DFT results

Within r2SCAN+U, BaLaYMnO6 (space group Cmcm) is found to have an average volume per atom of 14.7 Å^3/atom.